First-principles data

At the ωB97X-D3(BJ) level, gaseous Pt(acac)2⁻ (doublet, anion of: bis(acetylacetonato)platinum) shows a minimum center–ligand bond length r(Pt–O) of 1.972 Å, a center-to-ligand d_max(Pt–O) of 2.030 Å, a smallest O–Pt–O valence angle of 85 ° and a widest angle at platinum between two Pt–O bonds of 178 °.